First-principles data

| crystal | theory | ρ0λ along c [10⁻¹⁶ Ω m²] |
|---|---|---|
| AlB2-type magnesium diboride | PBEsol | 10.58 |